DFT results

According to r²SCAN+rVV10, SrBi2Te4 (space group R-3m) has a volume per atom of 35.8 Å^3/atom.